O$_{4}$Sn$_{3}$ (P2$_{1}$/c), Cu incorporated on the Sn sublattice (Cu$_{Sn}$) (6-fold site), substitution level 1/12; r2SCAN+rVV10; substitution energy 4.9 eV
alpha-OPb (P4/nmm), Ta incorporated on the Pb sublattice (Ta$_{Pb}$), substitution level 1/16; r2SCAN+rVV10; calculated largest E$_{g}$ near the Fermi energy 1.181 eV; calculated energy separation between the highest filled and lowest empty states 0.000 eV [observed: undoped OPb (α-OPb litharge, tetragonal, P4/nmm): band gap 1.92 eV]
Au$_{3}$Cu$_{2}$Ge (P4/mmm), Sb incorporated on the Ge sublattice (Sb$_{Ge}$), substitution level 1/4; AM05 (remark: doubtful: it includes the strain energy of another functional's geometry); substitution energy 0.1 eV
AgCuGeS$_{3}$ (P1); PET-OMAD-S (machine-learned potential); Cu$_{2}$GeS$_{3}$–Ag$_{2}$GeS$_{3}$ mixing energy (Imm2 endmembers as reference) 0.643 meV per atom
AgInSrZn$_{2}$ (Imm2), (100) face, 4.3 Å thick film; r2SCAN+SOC (remark: doubtful: it includes the strain energy of another functional's geometry); surface energy σ 0.8 J m-2
Cu$_{7}$Ni$_{2}$ (P$\bar{6}$2m); optB88-vdW (remark: doubtful: it includes the strain energy of another functional's geometry); formation energy from the elements 0.1 eV atom⁻¹
Sc2Au2Zn3, (100) film, about 9 Å thick (on the ordered crystal's own axes); optPBE-vdW; E$_{vac}$ − E$_{F}$ 3.9 eV
CuO$_{3}$Y (Pnma), neutral native O interstitial (O$_{i}$), supercell of 40 atoms; r2SCAN; greatest distance moved by any host atom 0.371 Å
Ga$_{3}$Mn$_{2}$ (P4/m), Zn incorporated on the Ga sublattice (Zn$_{Ga}$) (next to 8 Ga and 4 Mn), substitution level 1/18; r2SCAN+rVV10; substitution energy -0.1 eV
Rh2WO6 (P42/mnm), V substituting for W, 1 in 4; MS0; density of states within about 0.4 eV of the Fermi energy 0.262 states/eV per atom
Sc6S5 (C2/m); r2SCAN+D3(BJ); density of states within about 0.4 eV of the Fermi energy 0.492 states/eV per atom
cryolite-type F$_{6}$FeNa$_{3}$; r2SCAN+rVV10; calculated largest E$_{g}$ near the Fermi energy 2.846 eV; calculated energy separation between the highest filled and lowest empty states 2.846 eV